Q: What does binary-encounter-Bethe (BEB) theory on G0W0 levels//ωB97X-D3(BJ) give for gaseous MoCl4(OiPr) (name: tetrachloro(isopropoxo)molybdenum) (remark: not checked against measurements)?
A: The total electron-impact ionization cross section at 10 eV is 0.0585 Å², the total electron-impact ionization cross section at 12 eV is 0.826 Å², the total electron-impact ionization cross section at 15 eV is 4.11 Å², the total electron-impact ionization cross section at 20 eV is 10.9 Å², the total electron-impact ionization cross section at 30 eV is 20.1 Å² and the total electron-impact ionization cross section at 50 eV is 27.4 Å².

Task: estimate the r2SCAN+rVV10 on rev-vdW-DF2 geometries result for an ordered monolayer of the sulfonic acid C6H6O3S (R-SO3H → RSO3* + H*, R = phenyl, H* on a surface anion) on pristine (110) face of RuO2 (surface density 5.1 molecules per nm², 2 in each cell) (remark: not checked against measurements; r2SCAN+rVV10's magnetism here may be an artefact; not every molecule is bonded to the surface; without spin, though the layer may be magnetic).
Answer: reaction energy per molecule relative to the uncoated surface and gas-phase molecules (negative = favorable) -1.97 eV

Task: estimate the rev-vdW-DF2 result for the TiSi2(131) surface step SiI2N(CH3)2(ad) → SiIN(CH3)2(ad) + I(ad) (Strukturbericht C54, Si/Ti-terminated, cell edges a < b < c) (remark: this method missed its lab check; an adsorbate has partly split; no saddle was found on the path).
Answer: energy barrier of the proposed pathway from the adsorbed reactant 0.00 eV

Q: What does r2SCAN ΔSCF on r2SCAN+rVV10 geometries give for a Si atom (in C8H21N2Si; bonded to H and 2 N, and to O and Cu of the surface) of reacted SiH2(NEt2)2 (split into C8H21N2Si (on Cu and O) and H (on Cu)) on bare, unpassivated (111) Cu2O (θ = 0.81 nm⁻²) (remark: not checked against measurements; another termination may be more stable; the surface is metastable, as it has a lower form; includes a rearrangement of the slab; other products may be lower)?
A: The Si 2p3/2 core-level binding-energy shift relative to Si bonded to 2 H and 2 N in gaseous SiH2(NEt2)2 is 0.74 eV, the initial-state part of the Si 2p3/2 shift (relative to Si bonded to 2 H and 2 N in gaseous SiH2(NEt2)2) is 2.43 eV and the final-state (screening) part of the Si 2p3/2 shift (relative to Si bonded to 2 H and 2 N in gaseous SiH2(NEt2)2) is -1.69 eV.

Q: What does r2SCAN+rVV10//rev-vdW-DF2 give for *SiH4 + *I → *SiH3 + *HI on the mixed Si/Ti-terminated Ti5Si3(0001) surface (remark: not checked against measurements; run without spin, with rev-vdW-DF2's change with spin added; the program warned about an electronic state)?
A: The reaction energy for separately adsorbed reactants and products is 2.61 eV.

Q: What does r2SCAN with a full core hole give for an O atom (neighbours In at 2.05 Å (which has 4 O), In at 2.06 Å (5 O), In at 2.15 Å (6 O); 3.3 Å from the defect) at an O vacancy (charge +2; the missing O was bonded to 4 In; nearest metals In at 2.3 Å, In at 2.5 Å, In at 2.7 Å, In at 2.8 Å and Zn at 3.1 Å) in amorphous In-Zn-O with In:Zn = 1:1 (1 eV broadening, energies calibrated against the measured ZnO peak) (remark: such values missed their lab check; a learned potential made the glass; includes a lasting rearrangement of the glass)?
A: The onset energy of the oxygen K-edge NEXAFS spectrum at the 0.25 Mb level is 530.92 eV, the O K-edge XAS centroid (528–548 eV) is 538.08 eV, the position of the 1st of 4 absorption peaks at the O K edge is 532.9 eV, the E_peak (O K-edge XAS, 2nd of 4 peaks) is 537.8 eV, the position of the 3rd of 4 oxygen K-edge X-ray absorption peaks is 539.4 eV and the O K-edge XAS peak position (4th of 4 peaks) is 543.9 eV.

Q: What does ωB97X-D3(BJ) give for the transition state of the gas-phase ligand exchange Co(tmeda)Cl2 + SiH(CH3)3 → CoH(tmeda)Cl + SiCl(CH3)3 (quartet path; tmeda: tetramethylethylenediamine)?
A: The imaginary frequency magnitude is 76 cm⁻¹, the cobalt–silicon interatomic distance for the additional bond joining the reactants is 2.92 angstrom, the Co-Si Mayer bond order (extra bond between the reactants) is 0.19, the total Hirshfeld charge of the reactant 1 fragment is 0.10 e and the total spin population on the atoms of the first reactant is 2.90.

Q: What does PBEsol (partly with r2SCAN force constants) + T-matrix and Boltzmann transport give for substitutional Ga on the C site in 4H-carborundum (P63mc, No. 186) (4H structure, h site of the C sublattice, charge-neutral, 1 unpaired spin, 1×10²⁰ defects per cm³) (remark: the same calculation in r2SCAN missed its lab check; leaves out scattering by the defect's spin or reorientation; rough, as its electronic state depends on the k-points; sensitive to a small gap between the defect's levels)?
A: The average phonon-defect scattering rate at 2 THz due to the mass difference only is 0.40 ns⁻¹, the average phonon-defect scattering rate at 3 THz due to the mass difference only is 2.6 ns⁻¹, the average phonon-defect scattering rate at 4 THz due to the mass difference only is 12 ns⁻¹, the average phonon-defect scattering rate at 6 THz due to the mass difference only is 190 ns⁻¹, the average phonon-defect scattering rate at 8 THz due to the mass difference only is 90 ns⁻¹ and the average phonon-defect scattering rate at 12 THz due to the mass difference only is 63 ns⁻¹.

Task: estimate the LC-ωPBE-D3(BJ)/SMD//B3LYP-D4 result for the aqueous cleavage of the Si-O bond of SiF3-OSi(OH)3 (a cluster model of SiO2) by acid hydrolysis with H3O⁺ (4 further explicit waters, etchant at 1 mol/L, associative path) (remark: this method missed its lab check; probably too high, as the hydronium must stay beside the bond).
Answer: Gibbs free energy change at 25 °C on going from the separated reactants to transition state 4 (breaking of the Si-O bond) 50.7 kJ/mol and G_rel of the product complex (25 °C, reference: infinitely separated reactants) 38.1 kJ/mol

Task: estimate the r2SCAN result for an In atom (bonded to 5 O; 2.87 Å from the defect) at an O vacancy holding two H (charge 0; as two H on metals; the missing O was bonded to 3 In; nearest metals In at 2.0 Å, In at 2.3 Å, In at 2.5 Å, Zn at 2.9 Å and In at 3.4 Å) in amorphous In-Zn-O with In:Zn = 5:1 (remark: such values missed their lab check, which had only other elements; a learned potential made the glass).
Answer: C_Q(¹¹⁵In) 148 MHz and ηQ 0.85

Task: estimate the RPBE//rev-vdW-DF2 result for H2O adsorbed on Ru(0001) precovered with 3.1 Me-amd per nm² (1.59 nm² cell, Me-amd: N,N'-dimethylacetamidinate) (remark: the same calculation in rev-vdW-DF2 missed its lab check on clean surfaces).
Answer: chemisorption or physisorption energy (negative if bound) 0.07 eV

Task: estimate the LAK on r2SCAN geometries result for an O atom (bonded to 4 In; 3.55 Å from the defect) at interstitial H (charge +1; as a hydroxyl; nearest metals Zn at 2.4 Å, In at 2.6 Å, In at 2.7 Å, In at 2.8 Å and In at 3.4 Å) in amorphous indium gallium zinc oxide with an atomic ratio of In:Ga:Zn = 3:1:1 (remark: such values missed their lab check; a learned potential made the glass).
Answer: ¹⁷O quadrupole coupling C_Q (eQV_zz/h) -1.61 MHz

Task: estimate the binary-encounter-Bethe (BEB) theory on G0W0 levels//ωB97X-D3(BJ) result for gaseous SiF3(SH) (name: trifluoro(sulfanyl)silane) (remark: not checked against measurements).
Answer: total electron-impact ionization cross section at 12 eV 0.0945 Å², total electron-impact ionization cross section at 15 eV 0.577 Å², total electron-impact ionization cross section at 20 eV 2.04 Å², total electron-impact ionization cross section at 30 eV 5.01 Å², total electron-impact ionization cross section at 50 eV 7.87 Å² and total electron-impact ionization cross section at 70 eV 8.85 Å²

Q: What does HSE06 on r2SCAN geometries give for an In atom (neighbours O at 2.12, 2.26 and 2.49 Å; H at 1.88 Å; nearest metal Ga at 2.87 Å; 1.88 Å from the defect) with the most spin in its sphere at an O vacancy with one H 2.7 Å away (charge 0; as H on metal; the missing O was bonded to 1 In, 1 Ga and 1 Zn; the metals nearest to the vacant site are In at 2.0 Å, Zn at 2.1 Å, Zn at 2.3 Å, Zn at 3.1 Å and In at 3.2 Å) in InGaZnO4 (amorphous) (remark: a learned potential made the glass; the structure isn't a minimum in HSE06; it may ionize in a larger cell; this form is never the stable one in HSE06)?
A: The spin-up minus spin-down s-electron count in the atomic PAW sphere is 0.181 electrons, the p-orbital spin population in the atom's PAW sphere is 0.062 electrons and the d spin density integrated over the atom's PAW sphere is 0.001 electrons.

Q: What does binary-encounter-Bethe (BEB) theory on G0W0 levels//ωB97X-D3(BJ) give for gaseous Au(C2H4) (name: (ethylene)gold) (remark: not checked against measurements)?
A: The Maxwellian electron-impact ionization rate coefficient at Te = 2 eV is 9.8e-16 m³/s, the Maxwellian electron-impact ionization rate coefficient at Te = 3 eV is 5.4e-15 m³/s, the Maxwellian electron-impact ionization rate coefficient at Te = 5 eV is 2.6e-14 m³/s and the Maxwellian electron-impact ionization rate coefficient at Te = 10 eV is 1.1e-13 m³/s.

Task: estimate the r2SCAN+rVV10 result for a Ti atom (in C4H12N2Ti; bonded to 2 N, and to 3 Ir of the surface) of the adsorbed product of the step Ti(NMe2)3* → Ti(NMe2)2* + NMe2* (earlier: Ti(NMe2)4 dissociates at its bond to NMe2) on bare Ir(111) (coverage 0.98 per nm²) (remark: the product may have lower forms).
Answer: smallest bonded Ti–N distance 1.93 angstrom, largest bonded Ti–N distance 2.04 angstrom, shortest adsorbate–surface Ti–Ir distance 2.38 angstrom, longest Ti–Ir(surf) bond length 2.74 angstrom and height along the surface normal, measured from the adsorbate-free slab's topmost heavy atom 2.0 angstrom

Task: estimate the HSE06 result for substitutional Ir on the Ta site in tritantalum pentanitride (Cmcm, No. 63) (site 8f (6 × N, mean bond length 2.09 Å)).
Answer: lowest stable defect charge state -2 e

Task: estimate the PBEsol ΔSCF on r2SCAN geometries result for S on Ge's site next to a vacancy of Ge in diamond-cubic Ge (Fd-3m) (at the measured lattice, charge 0, atom: S with 3 Ge at 2.42 Å, part of the defect) (remark: such values missed their lab check, which had only other elements; the ground state's spin is unsure; one k-point can split like atoms by about 0.3 eV; less sure, as charge may have moved towards the hole).
Answer: S 2p core-level binding energy shift relative to substitutional S on the Ge site in charge state 0 0.26 eV

Task: estimate the HSE06 on r2SCAN geometries result for an H on metal at an O vacancy holding two H (charge 0) in amorphous In-Zn-O with In:Zn = 1:2 (remark: such values missed their lab check, which had only other elements; a learned potential made the glass; some sites include a lasting rearrangement of the glass).
Answer: ²H nuclear quadrupole coupling constant C_Q (mean absolute value, 16 sites) 0.052 MHz, ²H nuclear quadrupole coupling constant C_Q (absolute value, minimum over 16 sites) 0.037 MHz, max abs(C_Q) for ²H over 16 sites 0.099 MHz, spread (1 s.d.) in the absolute value of the nuclear quadrupole coupling constant C_Q of ²H among 16 sites 0.014 MHz, ²H NQCC magnitude abs(C_Q), averaged over the 8 sites where it is bonded to 1 In and 1 Zn 0.056 MHz and ²H NQCC magnitude abs(C_Q), averaged over the 3 sites where it is bonded to 1 In and 2 Zn 0.051 MHz

Task: estimate the ωB97M-V/SMD//B3LYP-D4 result for oxidation of Si(SiH3)(OH)2-H at its Si-H bond by H2O2 with added HCl in aqueous solution (cluster model of Si) (microsolvated by 3 additional waters, 1 M etchant with its components preassociated, oxidation via a stepwise route) (remark: this method missed its lab check; the change with temperature is unreliable).
Answer: largest free energy barrier at 80 °C measured from the reactants or any preceding minimum 118.3 kJ/mol and common logarithm of the transition-state theory (TST) rate per bond per second with 1 molar pre-associated etchant at 80 °C -4.6

Task: estimate the LAK on r2SCAN geometries result for an O atom (bonded to 3 Ga; 2.56 Å from the defect) at interstitial H (charge -1; as H on metal; nearest metals Ga at 1.7 Å, Zn at 1.7 Å, Ga at 3.0 Å, Ga at 3.1 Å and Ga at 3.2 Å) in amorphous Ga-Zn-O with Ga:Zn = 5:1 (remark: such values missed their lab check; a learned potential made the glass; usually not the lowest form at this charge; includes a lasting rearrangement of the glass).
Answer: ¹⁷O quadrupole coupling C_Q (eQV_zz/h) 4.76 MHz

Q: What does harmonic transition-state theory on optB88-vdW//rev-vdW-DF2 give for the reaction Ni(CH2CHCH2)(Cp)* → Ni(cyclo[CCHCHCHCH])(CH2CHCH2)* + H* on Al/Ni-terminated NiAl(110) precovered with 5.3 CH3 per nm² (0.94 nm² cell) (remark: the same calculation in rev-vdW-DF2 missed its lab check on clean surfaces' barriers; may be too fast, as any rise to the separated fragments isn't counted)?
A: The lg(k_fwd/s⁻¹) at 200 °C is 2.3, the lg(k_fwd/s⁻¹) at 300 °C is 4.1, the lg(k_fwd/s⁻¹) at 400 °C is 5.3 and the log10 of the reactive uptake coefficient at 300 °C, excluding site blocking by the layer is -5.7.

Task: estimate the r2SCAN+rVV10 result for the etch step (*CH2)SiF3 + HF(g) + NH3(g) → *CH3 + NH3(g) + SiF4(g) (HF breaking the last Si-C back bond, with NH3 as the proton's relay) on single-silanol-terminated (101) surface of α-cristobalite SiO2 with a hydroxyl density of 4.9 nm⁻² (cell area 1.63 nm²) (remark: the saddle covers only a later part of the step).
Answer: lower limit of the transition-state imaginary vibrational frequency 1049 cm⁻¹

Q: What does r2SCAN give for an In atom (bonded to 5 O at 2.09 to 2.20 Å) in amorphous In-Zn-O with In:Zn = 1:3 (quenched structure 7, no defects) (remark: such values missed their lab check, which had only other elements; a learned potential made the glass)?
A: The C_Q(¹¹⁵In) is -125 MHz and the ηQ is 0.55.

Task: estimate the TASK on r2SCAN geometries result for the F-43m InSb host with zinc incorporated at 3.12% of the indium lattice positions (4.5×10²⁰ cm⁻³) (non-SOC calculation, ordered array of charge-neutral dopants, undoped r2SCAN+rVV10 cell parameters) (remark: not checked against measurements).
Answer: Fermi level penetration into the valence band (rigid bands of the pure host, same hole density) 0.210 eV and g(EF) of the undoped host in the rigid-band model at equal hole concentration 3.4e+21 per eV per cm³

Q: What does PBEsol give for a foreign Ga atom on the (111) crystal face of copper (Fm-3m, No. 225) (vicinal (332) face without reconstruction, 11.7 Å terraces separated by close-packed B ledges (triangular microfacets), one Ga solute per 7.6 Å of ledge, replacing an outermost-layer Cu atom at the foot of the ledge) (remark: converged only to about 0.04 eV)?
A: The work function change relative to the clean surface is 0.05 eV.

Q: What does r2SCAN on HSE06 geometries give for substitutional Ca on the Ga site complexed with substitutional Cd on the Ga site in wurtzite gallium mononitride (P63mc, No. 186) (charge +1, spin 3/2, about C1 symmetry, nucleus: Ga with 4 N at 1.91 to 1.95 Å, 4.09 Å from the atom with the most spin) (remark: a state with opposed spins is lower; the ground state is unsure)?
A: The nuclear quadrupole coupling constant (NQCC) of gallium-69 is -8.45 MHz and the site spin magnetisation (Voronoi-cell integration) is -0.005 electrons.

Task: estimate the LAK on r2SCAN+rVV10 geometries result for HfS2 (P-3m1) with Cl on 5.56% of the S sites (1.7×10²¹ cm⁻³) (bulk layered crystal, periodic array of neutral dopants, at the undoped r2SCAN+rVV10 lattice, no spin-orbit coupling) (remark: the same calculation in HSE06 missed its lab check).
Answer: conduction-electron optical mass m_opt 0.809 mₑ and unscreened plasma energy ħω_p 1.68 eV

Q: What does r2SCAN give for substitutional Cu on the Al site in Ga3AlP4 (P-43m, No. 215) (ordered alloy) (remark: this charge state isn't settled)?
A: The nearest-neighbor Cu-P distance (charge state 0) is 2.26 angstrom and the Δr(Cu) from the lattice site, q = 0 is 0.08 angstrom.

Q: What does DD-PBE0 on r2SCAN geometries give for an extra La atom in amorphous Nb2O5 (charge +3, Fermi level at mid-gap, mean over cells' lowest sites) (remark: not checked against measurements; a learned potential made the glass; the glass settled further in some cells)?
A: The solution energy with a gas-phase La atom as reference is -13.01 eV.

Q: What does r2SCAN give for H at an interstitial site in zinc-blende ZnSe (F-43m, No. 216) (charge -1, C2v symmetry, atom: the defect's H, with 2 Zn as neighbours) (remark: the structure may be metastable in r2SCAN)?
A: The Einstein frequency along the stiffest axis (all other atoms fixed) is 1334 cm⁻¹, the single-atom vibrational frequency along the axis of intermediate stiffness with all other atoms frozen is 1091 cm⁻¹ and the lowest principal Einstein frequency of the atom with the rest of the lattice held fixed is 747 cm⁻¹.

Q: What does harmonic transition-state theory on optB88-vdW//rev-vdW-DF2 give for *Si3H8 + *Br → *SiH3SiH2SiH2 + *HBr over Si-terminated HfSi(210) (cell axes b < c < a) (remark: the same calculation in rev-vdW-DF2 missed its lab check on barriers; an adsorbate has partly split; close to its periodic image, so may depend on the cell's size; a much lower path may exist; the path's real top is probably higher; only an estimate, as no saddle converged)?
A: The log10 of the site-normalized forward rate constant in s⁻¹ at unit coverages, 200 °C is -12.2, the log10 of the site-normalized forward rate constant in s⁻¹ at unit coverages, 300 °C is -7.5, the log10 of the site-normalized forward rate constant in s⁻¹ at unit coverages, 400 °C is -4.2 and the lg(k_rev/s⁻¹) at 300 °C, site-normalised, unit coverages is 3.2.